Simulation summary

PET-MAD-S 1.6 (machine-learned potential) gives the (11-20) surface of rhombohedral ordered In₀.₅Ga₀.₅N (R-3m, No. 166) (film 4.7 angstroms in thickness) a specific surface energy of 1.90 J/m^2.
MACE-MPA-0 (machine-learned potential) predicts that the (110) surface of tetragonal ordered Sr₀.₅Ca₀.₅Te (P4/mmm, No. 123) (film 9.7 angstroms in thickness) has a specific surface energy of 0.30 J/m^2.
PET-OMAD-S (machine-learned potential) gives the (100) surface of tetragonal SrPd₂Ge₂ (I4/mmm, No. 139) (film 6.5 angstroms in thickness) a specific surface energy of 0.92 J/m^2.
SevenNet-l3i5 (machine-learned potential) gives the (001) surface of rock-salt ScN (Fm-3m, No. 225) (film 13.6 angstroms in thickness) a specific surface energy of 1.12 J/m^2.